DFT results

At the DFT-HSE06 level, Cu2GaZn3 (No. 115) (on the lattice of Cu2GaAl3) shows a density of states within about 0.2 eV of the Fermi level of 0.288 states/eV per atom.

At the DFT-HSE06 level, TaW3 (No. 71) (+2% biaxial strain in the (001) plane) shows a density of states within about 0.2 eV of the Fermi level of 0.296 states/eV per atom, a mean Fermi velocity of 8.408 10⁵ m/s, an energy relative to the unstrained cell of 18.01 meV/atom and a mean in-plane stress, positive in tension of 8.858 GPa.

At the r2SCAN+rVV10 level, LiNiRhTa (No. 119) shows a density of states within about 0.2 eV of the Fermi level of 0.405 states/eV per atom and a mean Fermi velocity of 4.875 10⁵ m/s.

According to r2SCAN+rVV10, CrFe2I6 (No. 12) has a density of states within about 0.2 eV of the Fermi level of 0.365 states/eV per atom, a spin polarisation near the Fermi level of 50.15 % and a largest spin moment on one atom of 3.729 μB.

At the DFT-PBEsol level, LaMg2Zn2 (No. 139) (-1% biaxial strain in the (110) plane) shows a density of states within about 0.2 eV of the Fermi level of 0.876 states/eV per atom, an energy relative to the unstrained cell of 1.457 meV/atom and a mean in-plane stress, positive in tension of -1.036 GPa.

According to DFT-r2SCAN, TeTi2 (No. 194) has a density of states within about 0.2 eV of the Fermi level of 0.714 states/eV per atom.

At the DFT-PBEsol level, C4V3Zr (No. 25) (on the lattice of TiV3C4) shows a density of states within about 0.2 eV of the Fermi level of 0.497 states/eV per atom.

At the DFT (LDA) level, Y2PdTe (R-3m) shows a density of states within about 0.2 eV of the Fermi level of 0.651 states/eV per atom and a mean Fermi velocity of 3.259 10⁵ m/s.

At the DFT-HSE06 level, PdGa (P213) (on the lattice of PdAl) shows a density of states within about 0.2 eV of the Fermi level of 0.204 states/eV per atom.

According to DFT-PBEsol, bcc V (started as bcc) has a density of states within about 0.2 eV of the Fermi level of 1.748 states/eV per atom and a mean Fermi velocity of 4.057 10⁵ m/s.

According to WC, Al5Ta (No. 38) has a density of states within about 0.2 eV of the Fermi level of 0.365 states/eV per atom.

According to HSEsol, CuPRu (No. 216) has a density of states within about 0.2 eV of the Fermi level of 0.380 states/eV per atom and a mean Fermi velocity of 7.871 10⁵ m/s.

At the WC level, Cu2SnZr (No. 194) shows a density of states within about 0.2 eV of the Fermi level of 0.252 states/eV per atom.

At the DFT-PBEsol level, AuPd3Zn4 (No. 123) shows a density of states within about 0.2 eV of the Fermi level of 0.242 states/eV per atom.

At the DFT-HSE06 level, CdP2 (No. 194) shows a density of states within about 0.2 eV of the Fermi level of 0.118 states/eV per atom.

At the DFT (LDA) level, BCo (No. 62) (+1.6% biaxial strain in the (001) plane) shows a density of states within about 0.2 eV of the Fermi level of 0.250 states/eV per atom.

At the DFT-HSE06 level, Au2In3Sn (No. 115) shows a density of states within about 0.2 eV of the Fermi level of 0.327 states/eV per atom.

At the DFT-PBEsol level, Al3CuRu2 (No. 123) shows a density of states within about 0.2 eV of the Fermi level of 0.353 states/eV per atom, a shear modulus (Hill average) of 107.2 GPa, a Young's modulus (Hill average) of 269.1 GPa, an elastic constant C11 of 312.4 GPa, an elastic constant C12 of 121.5 GPa and an elastic constant C13 of 114.8 GPa.

According to DFT (LDA), Fe3Pb (P63/mmc) has a density of states within about 0.2 eV of the Fermi level of 0.792 states/eV per atom, a spin polarisation near the Fermi level of 2.35 % and a largest spin moment on one atom of 2.152 μB.

At the DFT-r2SCAN level, Cu4MgY (No. 216) shows a density of states within about 0.2 eV of the Fermi level of 0.416 states/eV per atom, a Drude plasma energy (mean over directions) of 4.669 eV and a resistivity times mean free path, ρλ (mean over directions) of 13.28 10⁻¹⁶ Ω m².

According to DFT-r2SCAN, V5Ge (Cmmm) (on the lattice of Nb5Ge) has a density of states within about 0.2 eV of the Fermi level of 1.153 states/eV per atom, a Drude plasma energy (mean over directions) of 2.448 eV and a resistivity times mean free path, ρλ (mean over directions) of 17.98 10⁻¹⁶ Ω m².

According to DFT (LDA), AlAu4Ca2GaMg2 (No. 21) (-1.5% biaxial strain in the (010) plane) (remark: doubtful) has a density of states within about 0.2 eV of the Fermi level of 0.416 states/eV per atom.

At the DFT-PBEsol level, Na2P2Pt (No. 63) shows a density of states within about 0.2 eV of the Fermi level of 0.134 states/eV per atom.

At the DFT (LDA) level, CuIrNi (No. 107) (at 2.5 GPa) shows a density of states within about 0.2 eV of the Fermi level of 1.220 states/eV per atom and a mean Fermi velocity of 2.764 10⁵ m/s.